disordered RuO2 layer on Ru(0001), with 3.8 OH per nm² (a model of ruthenium's native oxide) versus amorphous SiO2 with 4.1 OH per nm², initial uptake of tricarbonyl(trimethylenemethane)ruthenium after the inhibitor butanethiol (100 Pa; a full layer wherever it stays), precursor at 10 Pa by transition-state theory on r²SCAN+rVV10 (no better than guessing on published processes) (remark: this method missed its lab check on sticking probabilities; first steps on ideal surfaces, not a film's selectivity; one patch of a glass that a learned potential made; the limits are for a further step that takes 1 s or no time; the reference surface relaxed to a lower form; the slab has a lower form; this approach missed its lab check on selectivity; uptake on oxidised Ru may be too low) => lower bound on log₁₀(r_Ru,ox/r_SiO2) for oxidized Ru at 250 °C -11.4, lower bound on log₁₀(r_Ru,ox/r_SiO2) for oxidized Ru at 350 °C -9.5, upper limit of the common logarithm of the ratio of the uptake rate on oxidized ruthenium to that on SiO2 at 250 °C -9.9, upper limit of the common logarithm of the ratio of the uptake rate on oxidized ruthenium to that on SiO2 at 350 °C -6.2